Calculations on Y2In3AlN6 (Amm2) with DFT-r2SCAN yield a calculated lowest direct bandgap of 1.165 eV.
Calculations on PbNi2O3 (Cmmm) (on the lattice of PbPd2O3) with DFT-r2SCAN yield a mean nearest-neighbor separation of 2.065 Å and an average of the 4 shortest interatomic distances from the Ni site of 2.012 Å.
Calculations on CuZnO2 (P3m1) with MACE-MPA-0 (machine-learned potential) yield a lowest optical phonon frequency at Γ (imaginary shown as negative) of 67.95 cm^-1.
With DFT (LDA), we obtain for rock-salt HfC an atomic volume of 12.0 A^3/atom.
With rev-vdW-DF2, we obtain for MgGeO2 (Cmc2_1) a density of 4.445 g/cm³, a mean nearest-neighbor separation of 1.943 Å, an a of 4.292 Å, a lattice parameter b of 4.511 Å, a cell length c of 9.952 Å and an average of the 4 shortest interatomic distances from the Mg site of 2.119 Å.
Calculations on a sheet of GeBiInTe4 (+1.2% uniaxial strain along a shortest lattice vector) with DFT-PBEsol (remark: doubtful) yield a vacuum work function of 5.23 eV.
Calculations on ordered CdSe0.5Te0.5 (P3m1) ((0001) in-plane biaxial strain of +2.4%, no out-of-plane cell relaxation) with HSE06@PBE yield a calculated band-gap energy of 0.78 eV.
Calculations on VWSi4 (Amm2) with DFT-PBE yield a density of 7.108 g/cm³, a mean nearest-neighbor separation of 2.565 Å, an a of 4.038 Å, a lattice parameter b of 3.235 Å, a cell length c of 12.41 Å and an average of the 10 shortest interatomic distances from the V site of 2.596 Å.